Simulation summary

| formula | symmetry | method | result |
|---|---|---|---|
| Ti2BC | Cmcm | DFT (PBEsol) | PBEsol temperature derivative of pressure at constant volume and 300 K 3.77 MPa/K |
| TaB | Cmcm, #63 | DFT (PBEsol) | PBEsol temperature derivative of pressure at constant volume and 300 K 4.31 MPa/K; abs(mean αL) (PBEsol, 300 K) 4.8 ×10⁻⁶ K⁻¹ |
| Ba2ZnWO6 | Fm-3m | DFT (PBEsol) | PBEsol temperature derivative of pressure at constant volume and 300 K 4.88 MPa/K; abs(mean αL) (PBEsol, 300 K) 11.7 ×10⁻⁶ K⁻¹ |
| ZrNb | P4/mmm, #123 | DFT (PBEsol) | PBEsol temperature derivative of pressure at constant volume and 300 K 1.92 MPa/K; magnitude of (∂P/∂T)_V at 300 K from PBEsol 1.92 MPa/K |
| LaRe2Si2 | Imma, #74 | DFT (PBEsol) | PBEsol temperature derivative of pressure at constant volume and 300 K 2.71 MPa/K; abs(mean αL) (PBEsol, 300 K) 6.1 ×10⁻⁶ K⁻¹ |
| Y3Th2CoC2 | Pmmm, #47 | DFT (PBEsol) | PBEsol temperature derivative of pressure at constant volume and 300 K 1.50 MPa/K; magnitude of (∂P/∂T)_V at 300 K from PBEsol 1.50 MPa/K |
| DyTl3 | Pm-3m, #221 | DFT (PBEsol) | PBEsol temperature derivative of pressure at constant volume and 300 K 3.50 MPa/K; PBEsol adiabatic pressure derivative of temperature (∂T/∂p)_S at 300 K 11.0 K/GPa |
| Ca3Mg | Pm-3m | DFT (PBEsol) | PBEsol temperature derivative of pressure at constant volume and 300 K 1.45 MPa/K; magnitude of (∂P/∂T)_V at 300 K from PBEsol 1.45 MPa/K |
| Zr2TaCN2 | P-3m1 | DFT (PBEsol) | PBEsol temperature derivative of pressure at constant volume and 300 K 6.26 MPa/K; abs(mean αL) (PBEsol, 300 K) 7.6 ×10⁻⁶ K⁻¹ |
| ordered Hf0.5Zr0.5 | P-6m2, #187 | DFT (PBEsol) | PBEsol temperature derivative of pressure at constant volume and 300 K 2.03 MPa/K; abs(mean αL) (PBEsol, 300 K) 6.4 ×10⁻⁶ K⁻¹ |
| Ca2RuH6 | Fm-3m, #225 | DFT (PBEsol) | PBEsol temperature derivative of pressure at constant volume and 300 K 3.02 MPa/K |
| PrB6 | Pm-3m | DFT (PBEsol) | PBEsol temperature derivative of pressure at constant volume and 300 K 3.41 MPa/K |
| LaPd2Ga2 | P4/nmm | DFT (PBEsol) | PBEsol temperature derivative of pressure at constant volume and 300 K 4.05 MPa/K |
| Hf2ZrSnN | Cmcm | DFT (PBEsol) | PBEsol temperature derivative of pressure at constant volume and 300 K 3.55 MPa/K; magnitude of (∂P/∂T)_V at 300 K from PBEsol 3.55 MPa/K |
| Ta2MoB2 | P4/mbm, #127 | DFT (PBEsol) | PBEsol temperature derivative of pressure at constant volume and 300 K 4.20 MPa/K; abs(mean αL) (PBEsol, 300 K) 4.8 ×10⁻⁶ K⁻¹ |
| ScZr | C2/m | DFT (PBEsol) | PBEsol temperature derivative of pressure at constant volume and 300 K 1.60 MPa/K |
| CaPdTl | P-62m, #189 | DFT (PBEsol) | PBEsol temperature derivative of pressure at constant volume and 300 K 3.19 MPa/K |
| AlB2-type NbB2 | P6/mmm, #191 | DFT (PBEsol) | PBEsol temperature derivative of pressure at constant volume and 300 K 5.03 MPa/K |
| HfOsP | P-62m, #189 | DFT (PBEsol) | PBEsol temperature derivative of pressure at constant volume and 300 K 6.14 MPa/K; magnitude of (∂P/∂T)_V at 300 K from PBEsol 6.14 MPa/K |
| NbB | Fm-3m, #225 | DFT (PBEsol) | PBEsol temperature derivative of pressure at constant volume and 300 K 3.36 MPa/K |
| AcPt | Pnma, #62 | DFT (PBEsol) | PBEsol temperature derivative of pressure at constant volume and 300 K 2.85 MPa/K; magnitude of (∂P/∂T)_V at 300 K from PBEsol 2.85 MPa/K |
| Ti2ZnC | P63/mmc | DFT (PBEsol) | PBEsol temperature derivative of pressure at constant volume and 300 K 3.66 MPa/K |
| LaI | P63/mmc | DFT (PBEsol) | PBEsol temperature derivative of pressure at constant volume and 300 K 2.31 MPa/K; PBEsol adiabatic pressure derivative of temperature (∂T/∂p)_S at 300 K 10.3 K/GPa |
| YbAgAs | P-62m, #189 | DFT (PBEsol) | PBEsol temperature derivative of pressure at constant volume and 300 K 3.96 MPa/K |
| fcc NbH2 | - | DFT (PBEsol) | PBEsol temperature derivative of pressure at constant volume and 300 K 2.60 MPa/K; abs(mean αL) (PBEsol, 300 K) 4.9 ×10⁻⁶ K⁻¹ |
| LiSmHoAl | F-43m, #216 | DFT (PBEsol) | PBEsol temperature derivative of pressure at constant volume and 300 K 1.66 MPa/K; magnitude of (∂P/∂T)_V at 300 K from PBEsol 1.66 MPa/K |
| Zr8MoTc | P4/m, #83 | DFT (PBEsol) | PBEsol temperature derivative of pressure at constant volume and 300 K 2.28 MPa/K; abs(mean αL) (PBEsol, 300 K) 7.0 ×10⁻⁶ K⁻¹ |
| NbOsSn | F-43m | DFT (PBEsol) | PBEsol temperature derivative of pressure at constant volume and 300 K 3.76 MPa/K; abs(mean αL) (PBEsol, 300 K) 6.9 ×10⁻⁶ K⁻¹ |
| RbB6 | Pm-3m, #221 | DFT (PBEsol) | PBEsol temperature derivative of pressure at constant volume and 300 K 2.08 MPa/K |
| Nb2C | P-3m1, #164 | DFT (PBEsol) | PBEsol temperature derivative of pressure at constant volume and 300 K 3.06 MPa/K; abs(mean αL) (PBEsol, 300 K) 4.5 ×10⁻⁶ K⁻¹ |
| Ru2NbAl | Fm-3m | DFT (PBEsol) | PBEsol temperature derivative of pressure at constant volume and 300 K 4.57 MPa/K |
| Pr2BiN | P4/nmm, #129 | DFT (PBEsol) | PBEsol temperature derivative of pressure at constant volume and 300 K 1.80 MPa/K |